Computed values

Formula  Space group  Method  Volume [Å³ per atom]
K3AuC4N4  R3c  PET-OMat-S (machine-learned potential)  20.9